DFT results

Q: What does r²SCAN give for Ge-doped Σ7 (321)[1̄11] symmetric tilt grain boundary in bcc Mo (substituting for Mo 1.8 Å from the boundary plane, one solute atom per 0.93 nm²) (remark: this method missed its lab check)?
A: The segregation energy relative to a substitutional site in bulk Mo (negative = favorable segregation) is -0.87 eV.